First-principles data

| formula | space group | case | functional | remark | result |
|---|---|---|---|---|---|
| V_Ga near the interface of SiO₂ with the (11̄00) face of GaN | - | interface 2, 6.2 Å into GaN, 4×N coordination | HISS | one site in one model; a broken-symmetry spin state; the same calculation in HSE06 missed its lab check | effective correlation energy U (charge 0) 0.24 eV |
| a single Os adatom on Pd(100) | - | - | transition-state theory on RPBE with PBEsol's prefactor | the same calculation in r2SCAN+rVV10 missed its lab check on barriers; the adatom is metastable, as it's lower once it enters or rearranges the surface; the program warned about an electronic state; the slab's magnetism may be an artefact; the prefactor is assumed, and may be tenfold off | rate per path of exchange with a surface atom (25 °C) 6.1e+08 s⁻¹; rate per path of exchange with a surface atom (100 °C) 3.3e+09 s⁻¹; rate per path of exchange with a surface atom (250 °C) 2.3e+10 s⁻¹; rate per path of exchange with a surface atom (400 °C) 6.7e+10 s⁻¹ |
| initially bare bixbyite Y₂O₃(111) carrying 9.3 substitutional S per nm² on O sites | - | 1.94 nm² surface cell | rev-vdW-DF2//r2SCAN+rVV10 | a rebuilt layer, which a real surface needn't reach | shift of the vacuum level from the unmodified surface (against the potential deep in the slab) 1.40 eV |
| non-crystalline In-Zn oxide of metal composition In:Zn = 5:1 | - | O atom (bonded to 4 In; 3.60 Å from the defect) at an O vacancy (charge 0; the missing O was bonded to 3 In; nearest metals In at 1.5 Å, In at 1.9 Å, In at 2.7 Å, In at 2.8 Å and Zn at 2.9 Å) | r²SCAN | such values missed their lab check; a learned potential made the glass | quadrupole coupling C_Q of ¹⁷O 2.05 MHz; field-gradient asymmetry η 0.79 |
| orthorhombic perovskite ZrPbO₃ | Pbam | Hf_Pb defect, lattice site 4g, 4 bonds to O averaging 2.50 Å | DD-RSH-CAM | a further charge may be stable | highest stable charge 2 e; lowest stable charge -1 e |
| a-ZrO₂/a-Al₂O₃ stack | - | Zr atom (bonded to 4 O at 1.94 to 2.01 Å; 2.4 Å from the defect's centre; 1.1 Å into the amorphous ZrO2 from the interface) at an O vacancy (charge +2; 1.1 Å into the amorphous Al2O3 from the interface) in a stack | HSE06 ΔSCF | atoms' shifts narrowly missed their lab check; one small model of the interface | core-level Zr 3d binding-energy shift (relative to the mean line inside the amorphous ZrO2 without the defect) 0.50 eV |
| amorphous indium gallium zinc oxide with an atomic ratio of In:Ga:Zn = 2:1:2 | - | nearest metal to an H on metal at an O vacancy holding one H (charge +1) | LAK ΔSCF on r2SCAN geometries | not checked against measurements; a learned potential made the glass; without the cell's charged background, about 0.2 eV higher per unit of positive charge; some sites include a lasting rearrangement of the glass | core-level Ga 2p binding-energy shift (relative to its element's mean in the defect-free film, mean over 9 sites where that is Ga) 0.34 eV; core-level Ga 2p binding-energy shift (relative to its element's mean in the defect-free film, lowest of 9 sites where that is Ga) 0.11 eV; core-level Ga 2p binding-energy shift (relative to its element's mean in the defect-free film, highest of 9 sites where that is Ga) 0.51 eV; core-level In 3d binding-energy shift (relative to its element's mean in the defect-free film, mean over 4 sites where that is In) 0.08 eV; core-level In 3d binding-energy shift (relative to its element's mean in the defect-free film, lowest of 4 sites where that is In) -0.14 eV; core-level In 3d binding-energy shift (relative to its element's mean in the defect-free film, highest of 4 sites where that is In) 0.31 eV |
| amorphous indium gallium zinc oxide with an atomic ratio of In:Ga:Zn = 5:1:3 | - | O atom (bonded to 2 In and 2 Zn; 3.54 Å from the defect) at interstitial H (charge +1; as a hydroxyl; nearest metals Zn at 2.4 Å, Ga at 2.4 Å, In at 2.4 Å, In at 2.5 Å and Zn at 2.6 Å) | r²SCAN | not checked against measurements; a learned potential made the glass; without the cell's charged background, about 0.2 eV higher per unit of positive charge; with the core hole its sign may differ | initial-state O 1s binding-energy shift (relative to its element's mean in the defect-free film) -0.23 eV; initial-state O 1s binding-energy shift (relative to the same atom without the defect) 0.30 eV |
| ZrHfO₄ | Pc | (Hᵢ + Y_Hf) complex, polar orthorhombic phase, Hf and Zr in alternate (001) planes, charge -1, spin 1/2, about C1 symmetry, nucleus: Hf with 7 O at 2.06 to 2.20 Å, 3.38 Å from the atom with the most spin | r2SCAN on HSE06 geometries | this charge is never the stable one | net spin on the atom (in its Voronoi cell) 0.043 electrons |
| non-crystalline Ga-Zn oxide of metal composition Ga:Zn = 2:1 | - | O atom (bonded to 2 Ga and 1 Zn at 1.80 to 1.99 Å) (the lower in coupling of 2 such), defect-free quenched configuration #3 | HSE06 on r2SCAN geometries | such values missed their lab check; a learned potential made the glass | quadrupole coupling C_Q of ¹⁷O -5.16 MHz |
| amorphous Ga-Zn oxide (Ga:Zn = 1:1) | - | Ga atom (neighbours O at 1.81, 1.85 and 1.86 Å; H at 1.80 Å; nearest metal Zn at 2.86 Å; 1.65 Å from the defect) at an O vacancy holding one H (charge 0; as H on metal; the missing O was bonded to 2 Ga and 1 Zn; nearest metals Ga at 1.7 Å, Ga at 1.9 Å, Zn at 2.3 Å, Zn at 3.0 Å and Zn at 3.3 Å) | r²SCAN | not checked against measurements; a learned potential made the glass; it may ionize in a larger cell; this method's Ga and In couplings were 30 to 70% too small in two measured radicals; the isotropic part lacks core polarization; this form is never the stable one in HSE06 | isotropic ⁶⁹Ga hyperfine coupling 886 MHz; principal ⁶⁹Ga hyperfine value (smallest in size) 850 MHz; principal ⁶⁹Ga hyperfine value (middle in size) 851 MHz; principal ⁶⁹Ga hyperfine value (largest in size) 957 MHz |
| 2×1-reconstructed clean Si(001) surface at −3.0% biaxial in-plane strain | - | reaction Ga (second layer) + Si (top layer) → Ga (top layer) + Si (second layer) (direct exchange between the top two layers; the two bonded atoms swap places directly, with no adatom or vacancy to help), 2.22 nm² surface cell | r2SCAN+rVV10 | the reference surface relaxed to a lower form | zero-point correction to the activation barrier -0.04 eV |